At the r2SCAN level, a dilute Mo solute in PdPrZn (space group No. 189) (remark: it replaces Pd; with a chemical potential of -1.32 eV for the replaced atom) shows an enthalpy of solution from the pure element of 1.35 eV.

According to r2SCAN, a dilute Cr solute in C₂DyFe (space group No. 38) (remark: it replaces Fe; with a chemical potential of 0.0 eV for the replaced atom) has an enthalpy of solution from the pure element of 0.11 eV.

At the r2SCAN level, a dilute Al solute in Hf₂N₂Ti (space group No. 12) (remark: it replaces Ti; with a chemical potential of -0.54 eV for the replaced atom) shows an enthalpy of solution from the pure element of 1.12 eV.

According to r2SCAN, a dilute Ru solute in Ni3PdSi4 (space group P21/m) (remark: it replaces Pd; with a chemical potential of -0.99 eV for the replaced atom) has an enthalpy of solution from the pure element of -1.42 eV.

According to r2SCAN, a dilute Y solute in Cu3Ag (space group P4/mmm) (remark: it replaces Ag; with a chemical potential of 0.0 eV for the replaced atom) has an enthalpy of solution from the pure element of -0.12 eV.

At the r2SCAN level, a dilute Nb solute in filled β-Mn-type Mo₃NPd₂ (remark: it replaces Mo; with a chemical potential of -0.08 eV for the replaced atom) shows an enthalpy of solution from the pure element of -1.03 eV.

According to r2SCAN, a dilute Nb solute in eta-Cu₃OTi₃ (remark: it replaces Ti; with a chemical potential of -0.38 eV for the replaced atom) has an enthalpy of solution from the pure element of 0.48 eV.

At the r2SCAN level, dilute boron replacing silicon (BSi) in Fe3C-type Pt₃Si (remark: with a chemical potential of -2.41 eV for the replaced atom) shows an enthalpy of solution from the pure element of -0.96 eV.

According to r2SCAN, a dilute Al solute in BSi₂Ti₆ (space group No. 189) (remark: it replaces Si; with a chemical potential of -2.23 eV for the replaced atom) has an enthalpy of solution from the pure element of -0.70 eV.

At the r2SCAN level, a dilute Mn solute in cubic Laves phase Co₂Ta (remark: it replaces Ta; with a chemical potential of -0.41 eV for the replaced atom) shows an enthalpy of solution from the pure element of -0.64 eV.

At the r2SCAN level, a dilute La solute in NbAs (space group I41md) (remark: it replaces Nb; with a chemical potential of -1.35 eV for the replaced atom) shows an enthalpy of solution from the pure element of 0.39 eV.

According to r2SCAN, a dilute P solute in TaRhGe (space group Pnma) (remark: it replaces Ge; with a chemical potential of -0.69 eV for the replaced atom) has an enthalpy of solution from the pure element of -1.69 eV.